Computed values

- InAs (110) surface, otherwise clean, reaction SiH3* → SiH2* + H* (decomposition of an adsorbed fragment; the group's H moves to a surface In atom that is two bonds from its site, and its Si atom bonds to a surface As atom that is bonded to its site) at two bonded surface atoms (In-SiH3 and As-H), lateral cell area of 1.57 nm²: r²SCAN+rVV10 d(H–In) at the TS (bond formed) 1.89 angstrom, d(Si–As) at the TS (bond formed) 2.50 angstrom, R(Si-H) in the transition-state geometry, bond broken 1.80 angstrom, lower bound on the imaginary mode frequency at the first-order saddle point 86 cm^-1
- F-terminated bixbyite In2O3(111) (3.4 F nm⁻²), ligand transfer F* + AlH(CH3)2 → H* + AlF(CH3)2, which hands H to a top In atom (originally bonded to 3 O and 3 F), A = 1.78 nm² per surface cell: r²SCAN+rVV10 H-In separation at the saddle point (bond formed in the reaction) 1.75 angstrom, Al-F separation at the saddle point (bond formed in the reaction) 2.48 angstrom, interatomic Al-H distance in the activated complex (bond cleaved by the reaction) 2.06 angstrom, interatomic F-In distance in the activated complex (bond cleaved by the reaction) 2.42 angstrom, lower bound for the TS imaginary mode (magnitude) 107 cm^-1